When B₂NAs in P6̄m2 is calculated with MACE-MPA-0 (machine-learned potential) (remark: doubtful: it includes the strain energy of another functional's geometry), the formation energy from the elements is 0.67 eV per atom.

When chromium ditelluride (CrTe₂) in Pa3̄ is calculated with SevenNet-0 (machine-learned potential) (remark: doubtful: it includes the strain energy of another functional's geometry), the formation energy from the elements is -0.20 eV per atom.

When NiAs-type molybdenum mononitride is calculated with revTPSS (remark: doubtful: it includes the strain energy of another functional's geometry), the formation energy from the elements is -0.16 eV per atom. Measurements on MoN (phase not stated) find a formation enthalpy of -0.363 eV/atom.

We ran DFT-PBE on Ge₂SnZrO₆ in Fm3̄m and found that its formation energy from the elements is -1.53 eV per atom.

When TiTaCu₆ intermetallic in Pmm2 is calculated with revTPSS (remark: doubtful: it includes the strain energy of another functional's geometry), the formation energy from the elements is 0.00 eV per atom.

When CsNa₂CuSe₂ (cesium sodium copper selenide) in P4mm is calculated with DFT (LDA), the formation energy from the elements is -0.51 eV per atom.

We ran PET-OMat-S (machine-learned potential) on GeTe in F-43m (remark: doubtful: it includes the strain energy of another functional's geometry) and found that its formation energy from the elements is 0.16 eV per atom. Experimentally, GeTe (R3m) has a formation enthalpy of -33.4 kJ/mol (298 K).

When TiTaSi₂ (titanium tantalum silicide) in P4/mmm is calculated with DFT-PBEsol, the formation energy from the elements is -0.30 eV per atom.